Computed values

Within transition-state theory on rev-vdW-DF2//r2SCAN+rVV10, the reaction MoO2Cl2 → MoO2Cl* + Cl* at a full inhibitor layer of (dimethylamino)trimethylsilane (bound by SiMe3(NMe2) + F* → C2H6N* + SiC3H9F; 2.5 per nm²), less one molecule per cell, on a-HfO$_{2}$ (F coverage: 6.7 nm⁻²) (supercell area 1.19 nm², p$_{gas}$ = 10 Pa) (remark: not checked against measurements; one patch of a glass that a learned potential made; the slab has a lower form; with estimated vibrations) is found to have a log10 of the rate constant from the adsorbed state in s⁻¹ at 400 °C of 6.4.
The reaction HfCl4 → HfCl3* + Cl* at a full inhibitor layer of ethanol (bound by EtOH → C2H5O* + ½ H2; 5.7 per nm²) on Ru (0001), bare (supercell area 1.57 nm², p$_{gas}$ = 10 Pa) was studied in transition-state theory on optB88-vdW//r2SCAN+rVV10 (remark: not checked against measurements; a higher saddle may lie on the way; from a constrained structure, not a true saddle; the inhibitors move aside, over an unknown barrier; the top may be a constrained point on the way into the layer; with estimated vibrations), where its log10 of the rate constant from the adsorbed state in s⁻¹ at 250 °C equals 6.7.
Within transition-state theory on rev-vdW-DF2//r2SCAN+rVV10, the reaction Ta(NMe2)5 → C10H29N5Ta* + H* (by C-H scission; Ta(NMe2)5 = pentakis(dimethylamido)tantalum) on amorphous-like RuO$_{2}$ layer on Ru(0001) with 3.8 surface OH per nm² (modelling Ru's native oxide) (supercell area 1.57 nm², p$_{gas}$ = 10 Pa) (remark: this method missed its lab check on sticking probabilities; its electronic state is in doubt; one patch of a glass that a learned potential made; other bonds change too; with estimated vibrations) is found to have a log10 of the rate constant from the adsorbed state in s⁻¹ at 250 °C of 3.3.
The reaction Ge-H* + MoO2Cl2 → Ge-(MoO2Cl2·H)* on hydrogen-passivated Si$_{0.5}$Ge$_{0.5}$(100)-(2×1) surface with a single H on every dimer atom (supercell area 1.22 nm², p$_{gas}$ = 10 Pa) was studied in transition-state theory on HSE06-D3(BJ)//r2SCAN+rVV10 (remark: r2SCAN+rVV10 missed its lab check on sticking probabilities; one random arrangement of the alloy; with estimated vibrations), where its log10 of the rate constant from the adsorbed state in s⁻¹ at 250 °C equals 2.6.
The reaction HfCl4 → HfCl3* + Cl* at a full inhibitor layer of 3-hexyne (bound by hexyne + H* → C6H11*; 2.8 per nm²) on wurtzite CoO(0001) with 5.7 bridging OH per nm² (a model of cobalt's native oxide) (1.40 nm² cell, gas at 10 Pa) was studied in transition-state theory on HSE06-D3(BJ)//r2SCAN+rVV10 (remark: not checked against measurements; from a constrained structure, not a true saddle; the top may be a constrained point on the way into the layer; the top of the way in, as none of the reaction's own was located; with estimated vibrations), where its log10 of the rate constant from the adsorbed state in s⁻¹ at 250 °C equals 5.5.
Within transition-state theory on HSE06-D3(BJ)//r2SCAN+rVV10, the reaction O-[C3H9Si]* + Co(iPr-amd)2 → O-Co(iPr-amd)* + [C3H9Si]iPr-amd (Co(iPr-amd)2 = bis(N,N'-diisopropylacetamidinato)cobalt) at a full inhibitor layer of (dimethylamino)trimethylsilane (bound by SiMe3(NMe2) + H* → SiC3H9* + C2H7N; 2.8 per nm²) on OH-terminated amorphous SiO$_{2}$ (4.1 OH nm⁻²) (supercell area 1.45 nm², p$_{gas}$ = 10 Pa) (remark: not checked against measurements; a higher saddle may lie on the way; from a constrained structure, not a true saddle; one patch of a glass that a learned potential made; the slab has a lower form; with estimated vibrations) is found to have a log10 of the rate constant from the adsorbed state in s⁻¹ at 250 °C of -21.8.
The reaction O-H* + Ru(EtCp)(dmpd) → O-Ru(dmpd)* + EtCpH (Ru(EtCp)(dmpd) = (2,4-dimethylpentadienyl)(ethylcyclopentadienyl)ruthenium) on amorphous TiO2 with 4.1 OH per nm² (1.46 nm² cell, gas at 10 Pa) was studied in transition-state theory on HSE06-D3(BJ)//r2SCAN+rVV10 (remark: r2SCAN+rVV10 missed its lab check on sticking probabilities; one patch of a glass that a learned potential made), where its log10 of the rate constant from the adsorbed state in s⁻¹ at 250 °C equals -5.5.
The reaction Ru(tmm)(CO)3 → Ru(tmm)(CO)2* + CO (Ru(tmm)(CO)3 = tricarbonyl(trimethylenemethane)ruthenium) at a full inhibitor layer of 3-hexyne (bound by hexyne + H* → C6H11*; 2.7 per nm²), less one molecule per cell, on amorphous MoO$_{3}$, OH coverage 4.1 nm⁻² (native MoOx model) (supercell area 1.46 nm², p$_{gas}$ = 10 Pa) was studied in transition-state theory on optB88-vdW//r2SCAN+rVV10 (remark: not checked against measurements; an unconfirmed saddle; one patch of a glass that a learned potential made; with estimated vibrations), where its log10 of the rate constant from the adsorbed state in s⁻¹ at 250 °C equals -4.6 and its decadic logarithm of the reverse reaction rate constant, k in s⁻¹, at 250 °C equals 10.2.
Within transition-state theory on rev-vdW-DF2//r2SCAN+rVV10, the reaction Hf(NMe2)4 → Hf(NMe2)3* + NMe2* (Hf(NMe2)4 = tetrakis(dimethylamido)hafnium) at a full inhibitor layer of imidazole (bound by imidazole → C3H3N2* + ½ H2; 6.1 per nm²) on W (110), bare (supercell area 1.48 nm², p$_{gas}$ = 10 Pa) (remark: not checked against measurements; from a constrained structure, not a true saddle; with estimated vibrations) is found to have a log10 of the rate constant from the adsorbed state in s⁻¹ at 250 °C of -46.4.
Within transition-state theory on rev-vdW-DF2//r2SCAN+rVV10, the reaction Ru(tmm)(CO)3 → Ru(tmm)(CO)2* + CO* (Ru(tmm)(CO)3 = tricarbonyl(trimethylenemethane)ruthenium) at a full inhibitor layer of butyltrihydroxysilane (bound by Si(nBu)(OH)3 → SiC4H11O3* + ½ H2; 5.4 per nm²), less one molecule per cell, on Cu (111), bare (supercell area 1.48 nm², p$_{gas}$ = 10 Pa) (remark: not checked against measurements; a lower path may exist; a surface atom is drawn up, over an unknown barrier; from a constrained structure, not a true saddle; the inhibitors move aside, over an unknown barrier; the reference layer relaxed to a lower form; with estimated vibrations) is found to have a log10 of the rate constant from the adsorbed state in s⁻¹ at 250 °C of -27.8.
Within transition-state theory on HSE06-D3(BJ)//r2SCAN+rVV10, the reaction Cl* + MoF6 → F* + MoF5Cl on Cl/NH-terminated β-Si$_{3}$N$_{4}$(0001) (6.0 Cl nm⁻², 6.0 NH nm⁻²) (supercell area 1.50 nm², p$_{gas}$ = 10 Pa) (remark: r2SCAN+rVV10 missed its lab check on sticking probabilities; with estimated vibrations) is found to have a log10 of the rate constant from the adsorbed state in s⁻¹ at 250 °C of -7.2.
The reaction O-H* + MoCl5 → O-MoCl4* + HCl at a full inhibitor layer of trimethoxy(phenyl)silane (bound by SiPh(OMe)3 + H* → SiC8H11O2* + CH4O; 1.8 per nm²) on amorphous Al2O3 with 7.2 OH per nm² (1.11 nm² cell, gas at 10 Pa) was studied in transition-state theory on optB88-vdW//r2SCAN+rVV10 (remark: not checked against measurements; one patch of a glass that a learned potential made; the slab has a lower form; with estimated vibrations), where its log10 of the rate constant from the adsorbed state in s⁻¹ at 400 °C equals 4.0.
Within transition-state theory on rev-vdW-DF2//r2SCAN+rVV10, the reaction O-H* + Ru(EtCp)(dmpd) → O-Ru(dmpd)* + EtCpH (Ru(EtCp)(dmpd) = (2,4-dimethylpentadienyl)(ethylcyclopentadienyl)ruthenium) on OH-terminated amorphous Ta$_{2}$O$_{5}$ (4.7 OH nm⁻²) (supercell area 1.27 nm², p$_{gas}$ = 10 Pa) (remark: this method missed its lab check on sticking probabilities; one patch of a glass that a learned potential made; the saddle may be that of another motion; the slab has a lower form) is found to have a log10 of the rate constant from the adsorbed state in s⁻¹ at 250 °C of -0.2.
The reaction [C4H7O]* + Hf(NMe2)4 → NMe2* + [C4H7O]Hf(NMe2)3* (Hf(NMe2)4 = tetrakis(dimethylamido)hafnium) at a full inhibitor layer of butanal (bound by butanal → C4H7O* + ½ H2; 5.4 per nm²), less one molecule per cell, on Pt (111), bare (supercell area 1.67 nm², p$_{gas}$ = 10 Pa) was studied in transition-state theory on rev-vdW-DF2//r2SCAN+rVV10 (remark: not checked against measurements; from a constrained structure, not a true saddle; the reference layer relaxed to a lower form; with estimated vibrations), where its log10 of the rate constant from the adsorbed state in s⁻¹ at 250 °C equals -5.8.
The reaction InMe3 → InMe2* + Me* (InMe3 = trimethylindium) at a full inhibitor layer of aniline (bound by aniline → C6H6N* + ½ H2; 4.5 per nm²), less one molecule per cell, on bare TiN(100) surface (supercell area 1.78 nm², p$_{gas}$ = 10 Pa) was studied in transition-state theory on optB88-vdW//r2SCAN+rVV10 (remark: not checked against measurements; its electronic state is in doubt; with estimated vibrations), where its log10 of the rate constant from the adsorbed state in s⁻¹ at 250 °C equals 2.8.
The reaction Hf(NMe2)4 → C8H23HfN4* + H* (by C-H scission; Hf(NMe2)4 = tetrakis(dimethylamido)hafnium) at a full inhibitor layer of butylphosphonic acid (bound by BuPO3H2 → PC4H10O3* + ½ H2; 5.4 per nm²) on bare Co(0001) (1.47 nm² cell, gas at 10 Pa) was studied in transition-state theory on rev-vdW-DF2//r2SCAN+rVV10 (remark: not checked against measurements; a surface atom is drawn up, over an unknown barrier; from a constrained structure, not a true saddle; with estimated vibrations), where its log10 of the rate constant from the adsorbed state in s⁻¹ at 250 °C equals -57.0.
The reaction PH2(tBu) → PH2* + tBu* (PH2(tBu) = (tert-butyl)phosphine) on bare Ge(100) in the p(2×2) buckled-dimer reconstruction (supercell area 1.28 nm², p$_{gas}$ = 10 Pa) was studied in transition-state theory on rev-vdW-DF2//r2SCAN+rVV10 (remark: this method missed its lab check on sticking probabilities; a higher saddle may lie on the way; a lower path may exist; a structure isn't fully relaxed; an approximate top, which may be no true saddle; with estimated vibrations), where its log10 of the rate constant from the adsorbed state in s⁻¹ at 250 °C equals -5.5.
The reaction [C4H9S]* + Ru(tmm)(CO)3 → [C4H9S]Ru(tmm)(CO)2* + CO (Ru(tmm)(CO)3 = tricarbonyl(trimethylenemethane)ruthenium) at a full inhibitor layer of butanethiol (bound by BuSH → C4H9S* + H*; 2.5 per nm²) on bare TiC(100) surface (supercell area 1.21 nm², p$_{gas}$ = 10 Pa) was studied in transition-state theory on rev-vdW-DF2//r2SCAN+rVV10 (remark: not checked against measurements; a spectator ligand has slipped on or left its metal; from a constrained structure, not a true saddle; with estimated vibrations), where its log10 of the rate constant from the adsorbed state in s⁻¹ at 250 °C equals -7.5.
The reaction O-H* + Ru(EtCp)2 → O-Ru(EtCp)* + EtCpH (Ru(EtCp)2 = bis(ethylcyclopentadienyl)ruthenium) at a full inhibitor layer of aniline (bound by aniline + OH* → C6H6N* + H2O; 4.9 per nm²) on hydroxylated wurtzite ZnO(0001), with 5.6 bridging OH per nm² (1.44 nm² cell, gas at 10 Pa) was studied in transition-state theory on rev-vdW-DF2//r2SCAN+rVV10 (remark: not checked against measurements; from a constrained structure, not a true saddle; the polar slab has an unscreened field; with estimated vibrations), where its log10 of the rate constant from the adsorbed state in s⁻¹ at 250 °C equals -78.3.
The reaction Si-H* + Hf(OiPr)4 → Si-Hf(OiPr)3* + iPrOH (Hf(OiPr)4 = tetraisopropoxohafnium) on H-terminated Si(100)-(2×1), one H per surface dimer atom (supercell area 2.36 nm², p$_{gas}$ = 10 Pa) was studied in transition-state theory on rev-vdW-DF2//r2SCAN+rVV10 (remark: this method missed its lab check on sticking probabilities; with estimated vibrations), where its log10 of the rate constant from the adsorbed state in s⁻¹ at 250 °C equals 2.6.
Within transition-state theory on ωB97M-V//r2SCAN+rVV10, the reaction O-H* + MoO2Cl2 → O-MoOCl2(OH)* on (0001)-oriented hexagonal La$_{2}$O$_{3}$ with a hydroxyl-terminated surface carrying 10.0 OH sites per nm² (supercell area 1.20 nm², p$_{gas}$ = 10 Pa) (remark: r2SCAN+rVV10 missed its lab check on sticking probabilities; a higher saddle may lie on the way; includes a surface proton's move; other bonds change too; the saddle may be that of another motion; the slab has a lower form; the surface has many forms, and lower ones may exist; with estimated vibrations) is found to have a log10 of the rate constant from the adsorbed state in s⁻¹ at 250 °C of 4.3.